Computed values

Compound  System  Theory  Remark  Result
bare rutile GeO2(110)  ordered monolayer of the phosphonic acid C12H27O3P (R-PO(OH)2 → RPO3H* + H*, R = dodecyl, H* on a surface anion), molecular coverage 3.74 nm⁻², 2 per periodic cell  rev-vdW-DF2  sensitive to the slab's thickness  tail gauche bond count 0 per cell; mean number of adsorbate–substrate bonds 1.5 per molecule; mean d(O_mol–Ge_surf) 1.98 Å
an antiparallel bilayer of WGe2N4 midway between AbBcBbA BaAcAaB and AbBcBbA CbBaBbC stacking  sites lettered from the bottom, anions in capitals  optB86b-vdW  not checked against measurements  ΔE relative to AbBcBbA BaAcAaB stacking 35.81 meV per unit cell; vertical distance between the nearest atomic planes of adjacent layers 2.975 Å